{"formula": "Li2Th(AsO4)2", "sg": "P21/c, No. 14", "xc": "DFT (r2SCAN)", "me* at 7° from c [m0]": 0.56, "electron effective mass at 7° from the normal to the bc plane [m0]": 0.62, "electron effective mass along b [m0]": 0.64}